Calculated properties

[transition-state theory on rev-vdW-DF2//r2SCAN+rVV10] amorphous SiO2 surface bearing 4.1 OH groups per nm², reaction [C5H13O2Si]* + Ru(tmm)(CO)3 → [C5H13O2Si]Ru(tmm)(CO)2* + CO (Ru(tmm)(CO)3 = tricarbonyl(trimethylenemethane)ruthenium) at a full inhibitor layer of trimethoxy(propyl)silane (bound by Si(nPr)(OMe)3 + H* → SiC5H13O2* + CH4O; 2.8 per nm²), less one molecule per cell,, in-plane cell area 1.45 nm², pressure of the gas 10 Pa (remark: not checked against measurements; an unconfirmed saddle; one patch of a glass that a learned potential made; the slab has a lower form; with estimated vibrations): log10 of the net rate per site in s⁻¹, ignoring competing reactions (150 °C) = -18.0, log10 of the net rate per site in s⁻¹, ignoring competing reactions (250 °C) = -14.8, log10 of the net rate per site in s⁻¹, ignoring competing reactions (350 °C) = -12.7